Computed values

We ran optPBE-vdW on the (101) CaCo2Sb2 surface in #139 (11.8 Å slab) (remark: doubtful) and found that its work function φ is 4.7 eV. When the (110) KAg3Te2 surface in #12 (4.3 Å slab) is calculated with MS-B86bl, the electron affinity χ is 2.3 eV. We ran r2SCAN on Pt substituting for Cu in stannite Cu2HgGeS4 in I-42m (10% Pt) (remark: doubtful: the cells may differ in a second way, such as a distortion that only some of them made, so their differences needn't come from the stated change) and found that its average distance from the dopant site to its 4 nearest neighbors is 2.471 Å. We ran DD-RSH-CAM on Cd5ZnSe5Te in #25 and found that its calculated maximum gap around the Fermi energy is 1.645 eV and its calculated E_gap (HOMO-LUMO) is 1.645 eV.